{"compound": "Sn₂SbTe₄", "space_group": "Fdd2", "method": "PBEsol", "cell volume per atom [A^3/atom]": 33.3}
{"compound": "Sr₂Pd₄PSb₃", "space_group": "P4̄m2", "system": "substitutional cadmium impurity at the antimony site (4-fold site), 1/12 substitution", "method": "r²SCAN", "density of electronic states g(E) within roughly 0.4 eV on either side of the Fermi level [states/eV per atom]": 0.465}
{"compound": "Cd3Zn3S5Se", "space_group": "P1", "system": "neutral Zn vacancy (site 1 of 3), 24-atom cell", "method": "r²SCAN", "average outward relaxation of the first-neighbor shell around the defect [angstrom]": 0.062, "largest atomic shift in the host crystal [angstrom]": 0.366}
{"compound": "NiAuIn2", "space_group": "P-3m1", "system": "(11-20) surface, 4.2 Å film", "method": "r²SCAN", "density of electronic states g(E) within roughly 0.2 eV on either side of the Fermi level [states/eV per atom]": 0.603}
{"compound": "iron cobalt phosphide (Fe₃CoP₄)", "space_group": "Pm", "system": "substitutional nickel impurity at the cobalt site, 1/4 substitution", "method": "PBEsol", "lattice constant a [angstrom]": 5.016, "lattice parameter b [angstrom]": 3.131, "length of lattice vector c [angstrom]": 5.605, "avg. dopant–NN distance (10 neighbors) [angstrom]": 2.438, "ΔV/V (per-atom volumes) [%]": 0.354}
{"compound": "K2SiAs2", "space_group": "Ibam", "system": "Se substituting for As, 1 in 12", "method": "r2SCAN+D3(BJ)-ATM", "net μ_spin per cell [Bohr magnetons]": 1, "largest on-site spin moment [Bohr magnetons]": 0.240}
{"compound": "WC-type ZrSe", "space_group": "P6̄m2", "system": "neutral antisite selenium on the zirconium sublattice, 54-atom cell, Se-rich growth conditions", "method": "r²SCAN", "formation enthalpy [eV]": 1.37}
{"compound": "strontium tin oxide (Sr₄Sn₄O₁₁)", "space_group": "Pm", "system": "substitutional arsenic impurity at the tin site (5-fold site), 1/8 substitution", "method": "LDA", "calculated largest gap near EF [eV]": 0.815, "calculated energy gap between occupied and unoccupied states [eV]": 0.000}
{"compound": "Ti2InN", "space_group": "P63/mmc", "system": "(11-20) surface, 7.6 Å film", "method": "HSE06", "density of electronic states g(E) within roughly 0.2 eV on either side of the Fermi level [states/eV per atom]": 0.422}
{"compound": "titanium nickel phosphide (Ti₅Ni₄P₄)", "space_group": "P1̄", "method": "r2SCAN+rVV10", "density of electronic states g(E) within roughly 0.4 eV on either side of the Fermi level [states/eV per atom]": 0.650}
{"compound": "TaIr", "space_group": "Pmma", "system": "Mo substituting for Ir (site 2 of 2), 1 in 12", "method": "HSE06", "remark": "doubtful: the cell, or its vacuum, may be too small for this result", "density of electronic states g(E) within roughly 0.4 eV on either side of the Fermi level [states/eV per atom]": 0.503}
{"compound": "Ge₅Si", "space_group": "P6̄m2", "system": "substitutional tin impurity at the silicon site, 1/8 substitution", "method": "HSE06", "calculated largest gap near EF [eV]": 0.549, "calculated energy gap between occupied and unoccupied states [eV]": 0.549}
{"compound": "Sc₃PdCu₈ intermetallic", "space_group": "P3m1", "system": "neutral scandium monovacancy (next to 12 Cu, 3 Pd and 1 Sc), 36-atom supercell", "method": "HISS", "density of electronic states g(E) within roughly 0.4 eV on either side of the Fermi level [states/eV per atom]": 0.431}
{"compound": "Au₂AgAl intermetallic", "space_group": "P4/mmm", "system": "(110) surface plane, slab thickness = 8.7 Å", "method": "HSE06", "remark": "doubtful", "density of electronic states g(E) within roughly 0.2 eV on either side of the Fermi level [states/eV per atom]": 0.285}
{"compound": "calcium lanthanum silver germanide (Ca₂LaAg₂Ge₂)", "space_group": "R3̄m", "system": "(112̄0) surface plane, slab thickness = 4.6 Å", "method": "r²SCAN", "WF [eV]": 3.06}
{"compound": "WPt₈ intermetallic", "space_group": "I4/mmm", "system": "(001) surface plane, slab thickness = 5.8 Å", "method": "PBEsol", "WF [eV]": 5.53}
{"compound": "palladium nickel fluoride (PdNiF₂)", "space_group": "R3̄m", "method": "BLYP", "density of electronic states g(E) within roughly 0.2 eV on either side of the Fermi level [states/eV per atom]": 0.763, "average Fermi velocity [10⁵ m/s]": 1.942, "spin polarization around the Fermi energy [%]": 2.01, "largest on-site spin moment [Bohr magnetons]": 1.448}
{"compound": "V₂Sn intermetallic", "space_group": "I4/mmm", "system": "(101) surface plane, slab thickness = 15.2 Å", "method": "r²SCAN", "calculated energy gap [eV]": 0.00}
{"compound": "BaCu8P4", "space_group": "P-1", "method": "r²SCAN", "density of electronic states g(E) within roughly 0.4 eV on either side of the Fermi level [states/eV per atom]": 0.302}
{"compound": "Hf₂ZrPdNiCuAl₃", "space_group": "Pm", "method": "PBEsol", "cell volume per atom [A^3/atom]": 16.2}
{"compound": "RuPtNi₂ intermetallic", "space_group": "P4/mmm", "system": "(110) surface plane, slab thickness = 11.2 Å", "method": "mBEEF", "density of electronic states g(E) within roughly 0.2 eV on either side of the Fermi level [states/eV per atom]": 1.093}
{"compound": "barium iridium germanide (BaIrGe)", "space_group": "P2₁3", "system": "(001) surface plane, slab thickness = 10.1 Å", "method": "PBEsol", "density of electronic states g(E) within roughly 0.2 eV on either side of the Fermi level [states/eV per atom]": 0.456}
{"compound": "ZrCu₂Zn intermetallic", "space_group": "Fm3̄m", "system": "(110) surface plane, slab thickness = 6.5 Å", "method": "HSE06", "density of electronic states g(E) within roughly 0.2 eV on either side of the Fermi level [states/eV per atom]": 0.491}
{"compound": "Cr₈Rh intermetallic", "space_group": "I4/mmm", "system": "neutral chromium monovacancy (8-fold site), 27-atom cell, Rh-rich growth conditions", "method": "r²SCAN", "formation enthalpy [eV]": 2.09}